Mn<sub>3</sub>Si<sub>4</sub> in I4/mmm, no. 139, (001) surface, 9.2 Å film; HSE06 (remark: doubtful: it includes the strain energy of another functional's geometry); surface formation energy: 2.51 J/m^2
LaCN<sub>2</sub>F in Cmcm, no. 63, (100) surface, 7.7 Å film; r2SCAN+SOC (remark: doubtful: it includes the strain energy of another functional's geometry); surface formation energy: 0.71 J/m^2
Al<sub>6</sub>MoNb in C2/m, no. 12, (010) surface, 7.7 Å film; r²SCAN; surface formation energy: 1.97 J/m^2
GeHfO<sub>3</sub> in R3m, no. 160, (11-20) surface, 11.5 Å film; r2SCAN+D3(BJ); surface formation energy: 1.04 J/m^2
AgRuZrSc in P4mm, no. 99, (110) surface, 6.7 Å film; LDA (remark: doubtful: it includes the strain energy of another functional's geometry); surface formation energy: 1.65 J/m^2
RuMoGe in P-6m2, no. 187, (11-20) surface, 4.2 Å film; MACE-MPA-0 (machine-learned potential); surface formation energy: 1.93 J/m^2
ordered Hg<sub>0.4</sub>Zn<sub>0.6</sub>Se<sub>0.2</sub>Te<sub>0.8</sub> in R3m, no. 160, (11-20) surface, 8.7 Å film; HISS (remark: doubtful: it includes the strain energy of another functional's geometry); surface formation energy: 0.23 J/m^2
Al<sub>2</sub>Cu<sub>2</sub>Pt in P3m1, no. 156, (11-20) surface, 6.1 Å film; HISS+SOC (remark: doubtful: it includes the strain energy of another functional's geometry); surface formation energy: 1.45 J/m^2